Calculated properties

ZnSn₄ [Ccce], (010) surface, slab thickness = 11.8 Å; DFT-r2SCAN; specific surface energy: 0.4 J m⁻²
Cd₂HgSSe₂ [P3m1], (11-20) surface, slab thickness = 8.5 Å; vdW-DF-cx (remark: doubtful: it includes the strain energy of another functional's geometry); specific surface energy: 0.4 J m⁻²
AuCu3-type YPd₃, (111) surface, slab thickness = 7.0 Å; DFT-r2SCAN; specific surface energy: 1.5 J m⁻²
Pd5Sn2 [Ibam], (010) surface, 12.5 Å film; DFT-PBEsol; specific surface energy: 1.6 J m⁻²
Sr2Sn [Pnma], (001) surface, 20.0 Å film; SOGGA (remark: doubtful: it includes the strain energy of another functional's geometry); specific surface energy: 0.6 J m⁻²
YHOSe [P2₁/m], (010) surface, slab thickness = 5.9 Å; DFT-HSE06; specific surface energy: 0.7 J m⁻²
CaLa₂Pt₂ [P4/mbm], (100) surface, slab thickness = 11.9 Å; PET-MAD-S 1.6 (machine-learned potential); specific surface energy: 1.0 J m⁻²
LaSn [Cmcm], (001) surface, 13.2 Å film; SevenNet-l3i5 (machine-learned potential); specific surface energy: 0.6 J m⁻²
Ir₈Rh [I4/mmm], (100) surface, slab thickness = 12.2 Å; SevenNet-0 (machine-learned potential); specific surface energy: 2.9 J m⁻²
CsTiSeS₂ [P-1], (100) surface, slab thickness = 5.4 Å; DFT-HSE06; specific surface energy: 0.2 J m⁻²
Sr₂Ir₂Sn [C2/c], (010) surface, slab thickness = 9.1 Å; r2SCAN+SOC (remark: doubtful: it includes the strain energy of another functional's geometry); specific surface energy: 1.1 J m⁻²
Mn2Fe5Al [I4/mmm], (100) surface, 5.8 Å film; HISS (remark: doubtful: it includes the strain energy of another functional's geometry); specific surface energy: 0.8 J m⁻²
Ca₂SiO₄ [C2/c], (001) surface, slab thickness = 5.9 Å; SevenNet-l3i5 (machine-learned potential); specific surface energy: 0.6 J m⁻²
Ti₂NbRh₃ [P4/mmm], (110) surface, slab thickness = 4.1 Å; rMS-RPBEl (remark: doubtful: it includes the strain energy of another functional's geometry); specific surface energy: 2.1 J m⁻²
SrCaNi₃ [P3m1], (11-20) surface, slab thickness = 8.0 Å; PET-OMat-S (machine-learned potential); specific surface energy: 0.9 J m⁻²
MgY₃N [R-3c], (10-10) surface, slab thickness = 7.9 Å; r2SCAN+D3(BJ); specific surface energy: 1.4 J m⁻²